Task: estimate the r2SCAN+rVV10 result for a C atom (in C9H24N3O3Zr; bonded to H, N, C and O) of the adsorbed product of the step O-Zr(NEtMe)3* + O3 → O-Zr(NEtMe)2(NMeCHMe-OOOH)* (earlier: Zr(NEtMe)4 binds at O-H and loses NEtMe as HNEtMe) on (101) surface of α-cristobalite SiO₂ with a single-silanol density of 4.9 nm⁻² (areal coverage of 0.61 per square nanometer) (remark: the product may have lower forms).
Answer: bond length C-H 1.09 Å, bond length C-N 1.38 Å, bond length C-C 1.51 Å, bond length C-O 1.59 Å and height above the adsorbate-free surface's top heavy atom 1.7 Å